Mn2TaTi4Si [I4/mcm]; DFT-r2SCAN; net magnetization 0.25 μB/atom
PdNa2K2H4 [I4/mmm]; r²SCAN+rVV10; V/N 17.4 Å³/atom